Computed values

* (10-10) Zr$_3$RhGa$_5$ surface (space group P-62m), 17.2 Å thick film: DFT (PBEsol) density of states N(E) averaged over approximately E$_F$ ± 0.2 eV 0.335 states/eV per atom